{"formula": "KRbSn2O3", "sg": "R-3m", "xc": "LDA", "formation enthalpy [eV per atom]": -1.7}